Calculated properties

Calculations on orthorhombic NiCoSc4Mg4 [Cmmm, no. 65] with PBEsol+SOC (remark: doubtful: it includes the strain energy of another functional's geometry) yield a ΔE_mix vs. I4/mmm Mg2Sc2Co and I4/mmm Mg2Sc2Ni of 3.661 meV/atom.